Calculated properties

SrSn5Te6 (C2/m) by PET-OMat-S (machine-learned potential) -> shear modulus (Hill average) 18.82 GPa, Young's modulus (Hill average) 48.15 GPa, Poisson's ratio (Hill average) 0.279, longitudinal speed of sound in a polycrystal 3.231 km/s, transverse speed of sound in a polycrystal 1.789 km/s, elastic Debye temperature 183.1 K
Ta2CrCo (Fm-3m) by MACE-MPA-0 (machine-learned potential) -> shear modulus (Hill average) 88.57 GPa, Young's modulus (Hill average) 237.6 GPa, elastic constant C11 378.7 GPa, elastic constant C12 184.1 GPa, elastic constant C44 83.18 GPa, Poisson's ratio (Hill average) 0.341
SrIrNi (Imma) by SevenNet-0 (machine-learned potential) -> shear modulus (Hill average) 28.28 GPa, Young's modulus (Hill average) 77.28 GPa, Poisson's ratio (Hill average) 0.366, longitudinal speed of sound in a polycrystal 3.620 km/s, transverse speed of sound in a polycrystal 1.662 km/s, elastic Debye temperature 211.6 K
CdTi2Mo (P4/mmm) by PET-OMat-S (machine-learned potential) -> shear modulus (Hill average) 39.81 GPa, Young's modulus (Hill average) 106.5 GPa, elastic constant C11 199.4 GPa, elastic constant C12 87.34 GPa, elastic constant C13 77.87 GPa, elastic constant C33 125.0 GPa
Zr2Ru (I4/mmm) by PET-OMAD-S (machine-learned potential) -> shear modulus (Hill average) 62.29 GPa, Young's modulus (Hill average) 161.3 GPa, elastic constant C11 253.2 GPa, elastic constant C12 81.91 GPa, elastic constant C13 81.28 GPa, elastic constant C33 193.8 GPa
TiNbSi (P4/nmm) by PET-OMat-S (machine-learned potential) (remark: doubtful: the cell is unstable against strain in DFT) -> shear modulus (Hill average) 35.15 GPa, Young's modulus (Hill average) 97.82 GPa, elastic constant C11 181.2 GPa, elastic constant C12 180.4 GPa, elastic constant C13 80.57 GPa, elastic constant C33 306.0 GPa
In2Ga2P3Bi (R3m) by PET-OMAD-S (machine-learned potential) -> shear modulus (Hill average) 27.19 GPa, Young's modulus (Hill average) 70.56 GPa, elastic constant C11 96.79 GPa, elastic constant C12 39.58 GPa, elastic constant C13 34.60 GPa, elastic constant C33 112.5 GPa
Pb3Sn2ZnTe6 (C2/m) by PBEsol (remark: doubtful: differences from other cells or methods may come from unequal k-meshes, smearings or other settings) -> shear modulus (Hill average) 22.48 GPa, Young's modulus (Hill average) 57.84 GPa